DFT results

Task: estimate the r2SCAN meta-GGA result for Ag2IrWO6 [Cmcm].
Answer: energy of formation -1.15 eV/atom

Q: What does r²SCAN+U give for La3TiO6 [P-1]?
A: The energy of formation is -3.60 eV/atom.

Q: What does r²SCAN+rVV10 give for Ag2Cu2O2(SeO3) [P-1]?
A: The energy of formation is -0.62 eV/atom.

Task: estimate the r2SCAN meta-GGA result for TiOs3 [R-3m].
Answer: energy of formation 0.06 eV/atom

Task: estimate the r2SCAN meta-GGA result for FeCo4Pt [P-6].
Answer: energy of formation -0.03 eV/atom

Q: What does r²SCAN+rVV10 give for NaHgIn3Sb4 [P-43m]?
A: The energy of formation is -0.18 eV/atom.

Q: What does r2SCAN meta-GGA give for Ba2Bi2OSe4 [P21/m]?
A: The energy of formation is -1.50 eV/atom.

Q: What does r2SCAN meta-GGA give for FeGa2Al [P-421m]?
A: The energy of formation is -0.15 eV/atom.